DFT results

At the PBEsol level, ZnGa₂Ni₃ in P3̄m1 shows a lowest zone-center optical phonon frequency (negative if imaginary) of 107.6 cm^-1, an e-ph resistivity at 300 K (I ∥ ab) of 9.751 μΩ-cm, a ρc (phonon-limited, 300 K) of 9.913 μΩ-cm, an electron-phonon coupling parameter of 0.423 and a mean free path of electrons at 300 K of 9.628 nm.

According to r2SCAN, BaAl2O4 in P6322 has a lowest zone-center optical phonon frequency (negative if imaginary) of 61.12 cm^-1, a mean clamped-ion dielectric constant of 2.856, an orientationally averaged refractive index in the long-wavelength limit of 1.690 and a birefringence (ne − no) of 0.010. As measured, BaAl2O4 (P63) has a refractive index of 1.683 (at 589 nm).

At the BEEF-vdW level, Mg4SnSe2Te3 in R3m (+2% biaxial strain in the (0001) plane) shows a lowest zone-center optical phonon frequency (negative if imaginary) of 40.92 cm^-1.

According to PBEsol, BaCu2O2 in I41/amd (+6.75% shear strain between [001] and [100]) has a lowest zone-center optical phonon frequency (negative if imaginary) of 45.65 cm^-1.

According to LDA, AuPt₅ in P4/mmm (biaxially strained by +2.4% in the (001) plane) has a lowest zone-center optical phonon frequency (negative if imaginary) of 58.18 cm^-1.

At the PBEsol level, Ni₂MgSi₂ in I4/mmm shows a lowest zone-center optical phonon frequency (negative if imaginary) of 152.2 cm^-1, an e-ph resistivity at 300 K (I ∥ ab) of 16.12 μΩ-cm, a ρc (phonon-limited, 300 K) of 14.74 μΩ-cm, an electron-phonon coupling parameter of 0.415 and a mean free path of electrons at 300 K of 7.112 nm.

According to PET-OMAD-S (machine-learned potential), ZnCuIrSr in R3m has a lowest zone-center optical phonon frequency (negative if imaginary) of 67.29 cm^-1.

According to PBEsol, Ti2TaMo3 in Cmmm has a lowest zone-center optical phonon frequency (negative if imaginary) of 121.2 cm^-1.